First-principles data

| Formula | Symmetry | Case | Method | Calculated smallest direct gap [eV] |
|---|---|---|---|---|
| Al3PAs2 | P3m1, #156 | +1.6% biaxial strain in the (0001) plane | DD-r2SCANH | 2.986 |
| In2TeSe | R3m | - | evGW@r2SCAN | 0.994 |